Computed values

* α-cristobalite SiO2(101) with a single-silanol density of 4.9 nm⁻², band of the symmetric Mo-Cl stretch of Cl bonded to Mo (mixed with the skeletal bend at Mo bonded to two Cl, N and two O; one mode per cell) at the reacting site after the step O-MoOCl3* + NH3 → O-MoOCl2(NH2)* + HCl (earlier: MoOCl4 binds at O-H and loses Cl as HCl), A_cell = 1.6 nm²: GGA-PBEsol (remark: not checked against measurements; the product may have lower forms; less sure, as it couples to atoms that were held) IR intensity per cell with the field normal to the surface 0.3 km/mol
* m-HfO2, nearest-neighbor V_Hf–H_i pair, net magnetization 1 μB (q = 0), 0 μB (q = -1): HSE06 (remark: such energies were too low in their lab check) vertical emission energy for recombination of a conduction band electron with the defect in charge state 0 2.37 eV, optical ionization energy (vertical) for electron detrapping from charge -1 5.39 eV
* monoclinic ZrO2 (space group P21/c), Au_Zr defect, charge +1, atom: Au with 6 O at 1.97 to 2.10 Å, part of the defect: r²SCAN ground-state q_Bader(Au) 1.63 e
* diamond cubic Si (space group Fd-3m), Au on Si's site next to In on Si's site, charge -1, spin 1/2, about Cs symmetry, nucleus: Si with 3 Si at 2.33 to 2.36 Å and 1 In at 2.54 Å, 4.57 Å from the atom with the most spin, mean of 2 alike: HSE06 (remark: the isotropic part lacks core polarization) Si-29 contact hyperfine constant -11.3 MHz, ²⁹Si anisotropic hyperfine parameter b (with A∥ = a + 2b) -3.79 MHz
* bare Rh(111) surface, In atom (bonded to 3 Cl, and to 3 Rh of the surface) of intact adsorbed InCl3, θ = 1.01 nm⁻²: r2SCAN on r2SCAN+rVV10 geometries (remark: at best metastable, as a reacted form is lower) ground-state partial charge on In from Bader analysis 1.13 e, Bader charge of In with the core hole (hole charge included) 1.17 e, extra electrons in the adsorbate's Bader volumes with the core hole relative to the ground state (overestimate of charge transfer) 0.96
* wurtzite AlN (space group P63mc), nearest-neighbor Hf_Al–S_N pair, charge 0, spin 1, about C3v symmetry, nucleus: Al with 4 N at 1.84 to 1.91 Å, 3.2 Å from the atom with the most spin, mean of 6 alike: r2SCAN on HSE06 geometries (remark: the isotropic part lacks core polarization) isotropic hyperfine parameter a for ²⁷Al 2.97 MHz, b(²⁷Al) = (A∥ − A_iso)/2 -0.61 MHz